DFT results

Crystal, Symmetry, Case, Theory, Result
Al₂Co₃Nb, P4/mmm, -, MACE-MPA-0 (machine-learned potential), lowest optical phonon frequency at Γ (imaginary shown as negative) 115.3 cm-1
AlInPSb, P2₁/m, -, HSE, lowest optical phonon frequency at Γ (imaginary shown as negative) 27.15 cm-1
CNORb, R3m, fixed KNCO cell, r²SCAN, lowest optical phonon frequency at Γ (imaginary shown as negative) 150.6 cm-1; mean electronic dielectric constant ε_∞ 2.153; orientationally averaged refractive index in the long-wavelength limit 1.467; extraordinary minus ordinary refractive index 0.224
phenacite-type GeO₄Zn₂, -, uniaxially strained by -1% along [0001], PET-OMAD-S+D3(BJ) (machine-learned potential), lowest optical phonon frequency at Γ (imaginary shown as negative) 55.82 cm-1
Au₄HfSc₅, P4/mmm, -, PET-OMat-S (machine-learned potential), lowest optical phonon frequency at Γ (imaginary shown as negative) 38.49 cm-1
MnV₆W, Cmmm, -, PET-OMat-S (machine-learned potential), lowest optical phonon frequency at Γ (imaginary shown as negative) 126.5 cm-1
CGe₂Si₇, Imm2, -, MACE-MPA-0 (machine-learned potential), lowest optical phonon frequency at Γ (imaginary shown as negative) 85.24 cm-1
Li₃NaS₂Se₂Zr, Cmm2, -, GGA-PBEsol, lowest optical phonon frequency at Γ (imaginary shown as negative) 66.14 cm-1; photon energy at which the absorption coefficient reaches 10 μm⁻¹ 3.433 eV; reflectivity R(λ = 589 nm) 15.73 %; RI at 589 nm 2.315; imaginary part of the refractive index at 589 nm 0.000; RI at 193 nm 1.497